First-principles data

r²SCAN-D4/SMD//B3LYP-D4 gives the aqueous oxidation of the Si-As bond of SiH2(OH)-AsH2 (a cluster model of arsenic-doped silicon) by peracetic acid with HF (+3 explicit H2O, [preassociated etchant] = 1 M, stepwise oxidation) (remark: this method missed its lab check; the change with temperature is unreliable) a log10 of the reaction rate per bond in 1/s from the Eyring equation at 80 °C with the preassociated etchant complex at 1 M of 2.8.